Simulation summary

[r2SCAN+rVV10] fluorinated m-HfO2(-111) with 18.3 F/nm², reaction Hf(acnac)2* + 2 F* → Hf vacancy + HfF2(acnac)2(g) (acnac = 4-iminopent-2-en-2-olate) at a top Hf atom (originally bonded to 6 F; already out on the surface, 6.3 Å from its lattice site), surface: rebuilt, cell area: 1.31 nm² (remark: not checked against measurements; the surface has many rebuilt forms, and lower ones may exist; the surface is metastable, as it has a lower form): energy cost of releasing the etch product from the surface into the gas phase = 4.00 eV